At the GGA-PBEsol level, NaRa2ReO6 (Fm-3m) shows a Hill-averaged shear modulus G_H of 48.50 GPa, a Hill-averaged Young's modulus of 123.2 GPa, a stiffness matrix element C11 of 156.6 GPa, a stiffness matrix element C12 of 55.42 GPa and a stiffness matrix element C44 of 47.15 GPa. At the rVV10 level, C14H16Cu2N8S4 (P-1) (at 2 GPa) shows a net magnetic moment μ of 0.05 μB/atom. At the GGA-PBEsol level, Y2Fe17 (R-3m) shows an atomic volume of 12.4 Å^3/atom. At the r²SCAN level, CdSnZn2Te4 (Aem2) (remark: doubtful: it includes the strain energy of another functional's geometry) shows an E_form of -0.36 eV per atom. According to HLE17, MnNi5 (P-62m) has a net magnetic moment μ of 1.08 μB/atom. At the optB86b-vdW level, MoCo5 (Cmmm) shows a net magnetic moment μ of 0.78 μB/atom. At the PET-MAD-S 1.6 (machine-learned potential) level, Al6N3As2Bi (Cm) shows an E_form of -0.59 eV per atom. At the GGA-PBEsol level, SrAuGe3 (I4mm) shows a frequency of the lowest Γ-point optical mode (negative values denote imaginary frequencies) of 69.91 cm-1. According to PET-MAD-S 1.6 (machine-learned potential), Mg2HfZrSb4 (P2/m) (remark: without LO-TO splitting) has an ω_max(Γ) of 200 cm-1. At the r²SCAN level, LaCdIn2Al4 (P4/mmm) (+3% uniaxial strain along [110]) shows an atomic volume of 23.4 Å^3/atom. At the GGA-PBEsol level, K4NiO4 (C2/m) shows an E_form of -1.15 eV per atom. At the GGA-PBEsol level, RuCuZn2 (Pm-3m) shows a net magnetic moment μ of 0.04 μB/atom. According to r²SCAN, Ba4Pd4Li3AgZn4 (R3m) has an atomic volume of 24.6 Å^3/atom. According to MACE-MPA-0+D3(BJ) (machine-learned potential), LaAuS2 (Pc) has a Hill-averaged shear modulus G_H of 9.61 GPa, a Hill-averaged Young's modulus of 25.47 GPa, a Poisson's ratio (Hill) of 0.325, a longitudinal wave velocity of the polycrystalline aggregate of 2.436 km s⁻¹, an isotropic aggregate V_S of 1.240 km s⁻¹ and a θ_D^el of 138.6 K. According to LDA, Hf5Si3 (P63/mcm) has a calculated energy band gap of 0.00 eV. At the mBEEF level, Bi-IV (Cmce) (-1.5% biaxial strain in the (010) plane) shows a DOS within ~0.2 eV of E_F of 0.512 states/eV per atom. According to GGA-PBEsol, CaAuO2 (Cmmm) (on the lattice of SrAuO2) has a DOS within ~0.2 eV of E_F of 0.064 states/eV per atom, a Hill-averaged shear modulus G_H of 32.79 GPa, a Hill-averaged Young's modulus of 83.70 GPa, a Poisson's ratio (Hill) of 0.276, a longitudinal wave velocity of the polycrystalline aggregate of 3.810 km s⁻¹ and an isotropic aggregate V_S of 2.119 km s⁻¹. At the LDA level, Pb2Zn2STe3 (C2/m) (remark: doubtful: it includes the strain energy of another functional's geometry) shows an E_form of -0.21 eV per atom. At the LDA level, InMnGe (P4/nmm) shows a net magnetic moment μ of 0.62 μB/atom. According to GGA-PBEsol, IrNTe (P2_1/c) (remark: without LO-TO splitting) has an ω_max(Γ) of 575 cm-1. According to r²SCAN+D3(BJ), C6H6N2O2 (Pna2_1) (at 4 GPa) has a frequency of the lowest Γ-point optical mode (negative values denote imaginary frequencies) of 32.68 cm-1. At the GGA-PBEsol level, Os2Au5Si (Pbam) shows an E_form of 0.29 eV per atom. At the r²SCAN level, Mg2AgGaSeO3 (Cm) shows a mean distance d_avg of the 4 nearest atoms from the O site of 2.085 Å. At the r²SCAN-L level, PbCd4Se5 (I-4) shows an E_form of -0.64 eV per atom. At the PET-OMat-S (machine-learned potential) level, Y4ScP5 (I4/m) shows a Hill-averaged shear modulus G_H of 56.19 GPa, a Hill-averaged Young's modulus of 137.9 GPa, a stiffness matrix element C11 of 180.2 GPa, a stiffness matrix element C12 of 43.83 GPa, a stiffness matrix element C13 of 29.45 GPa and a stiffness matrix element C33 of 193.1 GPa. According to PET-OMAD-S (machine-learned potential), Mg2Zn2Se3Te (C2) has a Hill-averaged shear modulus G_H of 18.22 GPa, a Hill-averaged Young's modulus of 48.68 GPa, a Poisson's ratio (Hill) of 0.336, a longitudinal wave velocity of the polycrystalline aggregate of 4.098 km s⁻¹, an isotropic aggregate V_S of 2.037 km s⁻¹ and a θ_D^el of 230.6 K. According to GGA-PBEsol, tungsten diarsenide (WAs2) (C2/m) (+2.4% biaxial strain in the (001) plane) has an atomic volume of 17.3 Å^3/atom. At the GGA-PBEsol level, MgCrF6 (R-3) shows a DOS within ~0.2 eV of E_F of 0.869 states/eV per atom, a spin polarization near E_F of 100 % and a highest spin moment of any atom of 1.906 Bohr magnetons. According to optB86b-vdW, C2H6N10S2 (P-1) has a calculated energy band gap of 2.26 eV. According to CAM-B3LYP, SbNi2GaO6 (R3) has a net magnetic moment μ of 0.00 μB/atom. At the HSE level, PbCdF4 (P4/mmm) (at 10 GPa) shows an atomic volume of 13.9 Å^3/atom. At the r²SCAN level, La2Fe2SiGe3 (Cm) shows an E_form of -0.48 eV per atom.